{"formula": "metathesis reaction Ir(CH2CHCH2)(CO)3 + Zn(C2H5)2 → Ir(C2H5)(CO)3 + Zn(CH2CHCH2)(C2H5) in the gas phase", "xc": "ωB97X-D3(BJ)", "Ir-C distance (new bond in the first product) [Å]": 2.15, "Ir-C Mayer bond order (new bond in the first product)": 0.77, "Hirshfeld charge on the Ir in the first product [e]": -0.01, "Zn-C distance (new bond in the second product) [Å]": 1.96, "Zn-C Mayer bond order (new bond in the second product)": 1.02, "Hirshfeld charge on the Zn in the second product [e]": 0.49}
{"formula": "the gas-phase ligand exchange Ir(CH2CHCHCH2)Cp + Al(CH3)3 → Ir(CH2CHCHCH2)(CH3) + Al(CH3)2Cp", "xc": "ωB97X-D3(BJ)", "Ir-C distance (reacting bond in the first reactant) [Å]": 2.19, "Ir-C Mayer bond order (reacting bond in the first reactant)": 2.16, "Hirshfeld charge on the Ir in the first reactant [e]": 0.15, "Al-C distance (reacting bond in the second reactant) [Å]": 1.96, "Al-C Mayer bond order (reacting bond in the second reactant)": 1.05, "Hirshfeld charge on the Al in the second reactant [e]": 0.59}
{"formula": "gas-phase protolysis Ir(cod)Cp + HCl → Ir(cod)Cl + CpH", "case": "cod: 1,5-cyclooctadiene", "xc": "ωB97X-D3(BJ)", "Ir-C distance (reacting bond in the first reactant) [Å]": 2.19, "Ir-C Mayer bond order (reacting bond in the first reactant)": 1.99, "Hirshfeld charge on the Ir in the first reactant [e]": 0.19, "H-Cl distance (reacting bond in the second reactant) [Å]": 1.28, "H-Cl Mayer bond order (reacting bond in the second reactant)": 0.99}